Task: estimate the scalar-relativistic PBE0 result for the arsenic–antimony neutral-atom pair in isolation (lowest electronic state found, classical scattering by the repulsive part of the potential, by centre-of-mass energy) (remark: not checked against measurements).
Answer: elastic momentum-transfer cross section Qm at 100 eV 4.75 Å², elastic momentum-transfer cross section Qm at 300 eV 3.02 Å², elastic momentum-transfer cross section Qm at 1000 eV 1.70 Å² and elastic momentum-transfer cross section Qm at 3000 eV 0.884 Å²

Q: What does transition-state theory on rev-vdW-DF2//r²SCAN+rVV10 (no better than guessing on published processes) give for the initial uptake of bis(ethylcyclopentadienyl)ruthenium after the inhibitor butanal (100 Pa; a layer with a one-molecule gap in each cell wherever it stays) on pristine Ru(0001) compared with an amorphous Si3N4 surface carrying 4.3 NH2 and 4.3 NH groups per nm² (precursor at 10 Pa) (remark: this method missed its lab check on sticking probabilities; first steps on ideal surfaces, not a film's selectivity; one patch of a glass that a learned potential made; the slab has a lower form; this approach missed its lab check on selectivity; uptake on Ru(0001) may be too high; uptake on Si3N4 is rough)?
A: The log10 of the uptake selectivity for Ru(0001) over Si3N4 (ratio of rates) at 150 °C is 24.2, the log10 of the uptake selectivity for Ru(0001) over Si3N4 (ratio of rates) at 250 °C is 20.1 and the log10 of the uptake selectivity for Ru(0001) over Si3N4 (ratio of rates) at 350 °C is 17.0.

Q: What does harmonic transition-state theory on RPBE//rev-vdW-DF2 give for Ta(HBr)(NH2)* decomposition to Ta(NH2)* and HBr* over the N-terminated (10-11) facet of epsilon-TaN?
A: The log10(k1/s⁻¹), forward step, T = 200 °C is 8.5, the log10(k1/s⁻¹), forward step, T = 300 °C is 9.4, the log10(k1/s⁻¹), forward step, T = 400 °C is 10.0 and the log10 of the reverse rate coefficient in s⁻¹ per surface site at 300 °C, for unit coverages of the reacting species is 9.8.

Task: estimate the ωB97X-D3(BJ) result for gaseous SnMe(OMe) (name: methoxo(methyl)tin).
Answer: energy of zero-point vibrations 2.083 eV

Q: What does transition-state theory on rev-vdW-DF2//r²SCAN+rVV10 give for the reaction [C4H9O3P]H* + Ru(EtCp)(dmpd) → [C4H9O3P]Ru(EtCp)* + Hdmpd (Ru(EtCp)(dmpd) = (2,4-dimethylpentadienyl)(ethylcyclopentadienyl)ruthenium) at a full inhibitor layer of butylphosphonic acid (bound by BuPO3H2 → PC4H10O3* + ½ H2; 5.6 per nm²) on TiN (100), bare (1.78 nm² cell, gas at 10 Pa) (remark: not checked against measurements; from a constrained structure, not a true saddle; its electronic state is in doubt; the final products' energy is unknown; with estimated vibrations)?
A: The log10 of the net rate per site in s⁻¹ at 150 °C, for this reaction in the absence of competing ones is -103.3, the log10 of the net rate per site in s⁻¹ at 250 °C, for this reaction in the absence of competing ones is -83.8 and the log10 of the net rate per site in s⁻¹ at 350 °C, for this reaction in the absence of competing ones is -70.6.

Task: estimate the LAK on r²SCAN geometries result for a Zn atom (bonded to 4 O at 1.94 to 2.14 Å) in Ga-Zn-O in the amorphous phase (Ga:Zn at. ratio 1:2) (defect-free, quenched sample 2) (remark: such values missed their lab check; a learned potential made the glass).
Answer: QCC C_Q for Zn-67 26.3 MHz

Task: estimate the r²SCAN+rVV10 result for Gd-doped antipolar orthorhombic Pbca Hf0.5Zr0.5O2 with 6.25% Gd on the cation sites and 1.56% charge-compensating O vacancies on the O sites (clamped to the polar phase's (111) plane at -1% biaxial strain, in its own lowest orientation, one quasi-random Hf15Zr15Gd2O63 cell) (remark: not checked against measurements).
Answer: smallest of the three pseudocubic lattice parameters 5.016 Å, intermediate pseudocubic lattice constant 5.078 Å and length of the longest pseudocubic cell edge 5.240 Å

Task: estimate the LAK on r²SCAN geometries result for an O atom (neighbours Ga at 1.98 Å (which has 5 O), In at 2.19 Å (5 O), Ga at 2.20 Å (6 O), In at 2.32 Å (4 O); 2.22 Å from the defect) at an O vacancy (charge +1; the missing O was bonded to 2 In and 1 Ga; nearest metals Ga at 1.9 Å, In at 2.1 Å, In at 2.4 Å, Ga at 3.0 Å and Ga at 3.4 Å) in In-Ga-O in the amorphous phase (In:Ga at. ratio 1:2) (remark: not checked against measurements; a learned potential made the glass; this form is never the stable one in HSE06).
Answer: one-third of the trace of the ¹⁷O hyperfine tensor -49.5 MHz, smallest-magnitude principal value of the ¹⁷O hyperfine tensor -38.4 MHz, ¹⁷O hyperfine principal value (intermediate in magnitude) -38.9 MHz and largest-magnitude principal value of the ¹⁷O hyperfine tensor -71.2 MHz

Q: What does r²SCAN+rVV10 give for the band of the bend of CH bonded to two C and Hf (mixed with the C-C stretch of CH bonded to two C and Hf; O-C stretch of CH3 bonded to O; the 2nd highest in wavenumber of 5 such; 6 modes per cell) at the reacting site after the step O-H* + Hf(MeCp)2Me(OMe) → O-Hf(MeCp)2(OMe)* + CH4 on α-cristobalite SiO2(101) with a single-silanol density of 4.9 nm⁻² (1.6 nm² cell) (remark: not checked against measurements; the product may have lower forms)?
A: The IR intensity per cell with the field normal to the surface is 74 km/mol.

Task: estimate the HSE06 result for a sulfur-on-oxygen substitution (S_O) in α-Al2O3 (net spin 1 μB at charge +5 and 0 μB at charge +4) (remark: it has rearranged away from the named sites; an unsure charge correction; such energies were too low in their lab check).
Answer: vertical luminescence energy for conduction-band electron capture, initial defect charge +5 5.61 eV and vertical photoionization energy for hole emission from charge state +5 2.51 eV

Q: What does r²SCAN give for a hydrogen interstitial (H_i) in wurtzite GaN [P63mc, no. 186] (charge -1) (remark: such values missed their lab check)?
A: The initial-state N 1s core-level binding-energy shift relative to the perfect crystal, averaged over 3 atoms 2.3 Å from the defect center is -0.54 eV and the initial-state N 1s core-level binding-energy shift relative to the perfect crystal, averaged over 3 atoms 2.4 Å from the defect center is -0.78 eV.

Q: What does harmonic transition-state theory on optB88-vdW//rev-vdW-DF2 give for the dissociation of adsorbed RuO3 into adsorbed RuO2 and O on I-precovered Ru(0001) (5.9 I atoms per nm²) (1.02 nm² cell) (remark: the same calculation in rev-vdW-DF2 missed its lab check on clean surfaces' barriers; the saddle has no imaginary mode on a rigid slab; any barrier to entering the layer is left out)?
A: The log10 of the reactive sticking coefficient at 300 °C, neglecting site blocking by the layer is 0.0.

Task: estimate the RPBE//r²SCAN+rVV10 result for the etch step (*N)3SiF + F2(g) → (*N)2SiF2 + *NF (F2 breaking the Si-N back bond) on amorphous Si3N4 with surface concentrations [F] = 4.3 nm⁻² and [NH] = 4.3 nm⁻² (at the Si that starts bonded to F at 1.58, N at 1.73, N at 1.77 and N at 1.80 Å, whose 1.80 Å bond breaks, 1.16 nm² cell) (remark: not checked against measurements; its edge-sharing tetrahedra may be unusually reactive; one patch of a glass that a learned potential made; one site of one small amorphous model; the surface is metastable, as it has a lower form).
Answer: relative energy of the product (separated reactants = 0) -3.29 eV

Task: estimate the PBEsol result for polar orthorhombic (Pca21) ZrO2 with Sc on 3.12% of the cation sites and Nb on 3.12% of the cation sites (stress-free, one quasi-random Zr30ScNbO64 cell, uniform polarization reversal with the polar and spacer layers swapping roles) (remark: not checked against measurements; another path to the same state is lower).
Answer: barrier height for polarization switching 100.1 meV per formula unit

Task: estimate the RPBE on r²SCAN geometries result for a neutral vacant molybdenum site (Va_Mo) in MoC [P-6m2, no. 187] (rich limits set by the pure elements or spontaneous vacancies, ignoring other compounds) (remark: not checked against measurements).
Answer: Mo-rich formation energy 5.59 eV and C-rich formation energy 5.22 eV

Task: estimate the rev-vdW-DF2 result for V_Mo with a neighbouring H adatom in free-standing 1L 2H-MoSe2.
Answer: stable charge state at midgap Fermi level 0.00 e

Q: What does r²SCAN+rVV10//rev-vdW-DF2 give for the reaction Rh(acac)(CO)2(g) + 3/2 CH3OH(g) → Rh(s) + 3/2 HCHO(g) + 3/2 C2H2(g) + 4 CO(g) + 7/2 H2(g) (acac: acetylacetonate) (remark: this method missed its lab check, putting depositions too far uphill)?
A: The electronic energy of reaction is 10.67 eV, the Gibbs free energy change at 200 °C for gaseous reactants and products each at 1 bar is 4.08 eV, the Gibbs free energy change at 300 °C for gaseous reactants and products each at 1 bar is 2.96 eV and the Gibbs free energy change at 400 °C for gaseous reactants and products each at 1 bar is 1.84 eV.

Q: What does LAK on r²SCAN geometries give for an In atom (bonded to 5 O; 3.68 Å from the defect) at an O vacancy holding one H (charge -1; as H on metal; the missing O was bonded to 3 In and 1 Ga; nearest metals In at 2.2 Å, In at 2.2 Å, Ga at 2.6 Å, In at 2.9 Å and In at 3.0 Å) in amorphous InGaZnO_x (In/Ga/Zn molar ratio 4/1/1) (remark: such values missed their lab check, which had only other elements; a learned potential made the glass; metals trap two of the electrons, and in HSE06 such forms are almost never as stable as charge +1; includes a lasting rearrangement of the glass)?
A: The indium-115 quadrupolar coupling C_Q is 282 MHz.

Task: estimate the PBE0-D3(BJ)//ωB97X-D3(BJ) result for the gas-phase dissociation RhCp(CO)(PMe3) → Rh(CO)(PMe3) + Cp (remark: not checked against measurements).
Answer: ΔE_diss(0 K) 3.69 eV

Q: What does TASK give for O vacancy with added N near the amorphous Al2O3/amorphous InGaZnO4 interface (1.5 Å into the amorphous InGaZnO4 from interface 1) (remark: one site in one model; the glass itself may hold the carrier; the passivant doesn't stay bonded at the defect; the defect moves or rebonds away from this site; a nearby site is lower; a lower state of another sort isn't counted; its depth differs with its charge; the same calculation in HSE06 missed its lab check)?
A: The trap energy ET − EV for the +4/+3 transition, with respect to the a-InGaZnO4 valence band is 0.70 eV.

Task: estimate the PBE0-D3(BJ)//ωB97X-D3(BJ) result for the gas-phase dissociative electron attachment e⁻ + WO2H(OiPr) → W(O)H(OiPr) + O⁻ (remark: not checked against measurements).
Answer: thermochemical onset at 0 K 5.91 eV

Q: What does transition-state theory on rev-vdW-DF2//r²SCAN+rVV10 give for the reaction OctSH → C8H17S* + H* (by S-H scission; OctSH = 1-octanethiol) on bare Mo(110) surface (1.54 nm² cell, gas at 10 Pa) (remark: this method missed its lab check on sticking probabilities; an upper limit; no saddle was found)?
A: The log10 of the net rate per site in s⁻¹ at 150 °C, for this reaction in the absence of competing ones is 4.3, the log10 of the net rate per site in s⁻¹ at 250 °C, for this reaction in the absence of competing ones is 4.3, the log10 of the net rate per site in s⁻¹ at 350 °C, for this reaction in the absence of competing ones is 4.2 and the log10 of the net rate per site in s⁻¹ at 450 °C, for this reaction in the absence of competing ones is 4.2.

Q: What does r²SCAN-D4//PBE0-D3(BJ) give for the gas-phase reaction SiH(NMe2)3 → SiH2(NMe2)2 + MeN=CH2 (remark: not checked against measurements)?
A: The one-step enthalpic barrier at 298 K is 294.8 kJ/mol.

Q: What does PBE0-D3(BJ) give for the gas-phase reaction CH3NH2 → CH2NH + H2 (remark: not checked against measurements)?
A: The heat of reaction, ΔH, at 298 K is 130.2 kJ/mol and the ΔS_rxn (298 K, 1 bar) is 117 J/(mol K).

Q: What does vdW-DF2 give for AlEt3 adsorbed on bare Pt(111) (coverage 0.94 per nm², intact) (remark: at best metastable, as a reacted form is lower in r2SCAN+rVV10)?
A: The length of the shortest adsorbate-to-surface Al-Pt bond is 2.75 Å.

Task: estimate the HSE06 result for rutile SnO2.
Answer: on-site force constant of O along the softest direction 4.9 eV/Å², O self-force constant in the principal direction of intermediate stiffness 16.7 eV/Å² and O self-force constant along the stiffest principal axis 24.6 eV/Å²

Q: What does transition-state theory on r²SCAN+rVV10 give for the reaction Mg-O + HF → Mg-F + H-O of one molecule with one Mg-O bond in a-MgSiO3 (at one 2.02 Å bond picked for a low product, with the attacked Mg bonded to 5 O, and the leaving O to 1 Si and 2 Mg at angles of 91° and 137° to the bond) (remark: not checked against measurements; a learned potential made the glass; other bonds change too; may be several orders of magnitude too high; the search is unsure in glasses with a metal; rough, as the saddle's unstable mode wasn't resolved; a higher saddle may lie on the way; no tunnelling or back reaction)?
A: The common logarithm of the rate constant in s⁻¹ at T = 25 °C, given a molecule neighboring the bond is -4.8.

Task: estimate the RPBE//r²SCAN+rVV10 result for initially bare amorphous HfO2, after replacing 7.5 O per nm² by S (1.20 nm² cell) (remark: a rebuilt layer, which a real surface needn't reach; one patch of a glass that a learned potential made; the slab may be too thin).
Answer: vacuum level shift relative to the unmodified surface, referenced to the electrostatic potential deep in the slab 1.11 eV

Task: estimate the B3LYP-D4/C-PCM result for SiH2(OH)-SiH(SiH3)2(aq) (before any attack on the bond shown by the dash).
Answer: Si–Si distance to the leaving group 2.350 Å

Task: estimate the RPBE on rescaled r²SCAN geometries (VASP) result for Hf solute atom at an Al lattice site, coherent TB on (111), in Al [Fm-3m, no. 225] (remark: not checked against measurements; the reference site may not be converged).
Answer: E_seg at the site nearest the fault plane, negative for binding -0.048 eV

Task: estimate the HSE06 result for the chlorine-arsenic pair (Cl_i–As_Si) in diamond cubic Si (in its lowest form at each charge) (remark: the pair may not be bound).
Answer: change in defect formation energy at -1.5% volumetric strain under hydrostatic deformation, charge state +2, Fermi level at the VBM 214 meV, change in defect formation energy at +1.5% volumetric strain under hydrostatic deformation, charge state +2, Fermi level at the VBM -210 meV, ΔEf at -2% biaxial strain in the (001) plane, lowest-energy defect orientation, q = +2, EF = E_VBM 538 meV, ΔEf at +2% biaxial strain in the (001) plane, lowest-energy defect orientation, q = +2, EF = E_VBM -25 meV, change in defect formation energy at -1% strain under uniaxial stress along [110] for charge state +2, most favorable orientation, Fermi level at the VBM 150 meV and change in defect formation energy at +1% strain under uniaxial stress along [110] for charge state +2, most favorable orientation, Fermi level at the VBM -82 meV

Task: estimate the HSE06 on r²SCAN geometries result for an O atom (bonded to 4 In; 3.45 Å from the defect) at interstitial H (charge +1; as a hydroxyl; nearest metals Zn at 2.6 Å, Ga at 2.7 Å, Zn at 2.8 Å, Zn at 2.8 Å and In at 2.9 Å) in amorphous In-Ga-Zn oxide (In:Ga:Zn = 5:1:6) (remark: such values missed their lab check; a learned potential made the glass).
Answer: electric quadrupole coupling constant C_Q of the O-17 nucleus -1.69 MHz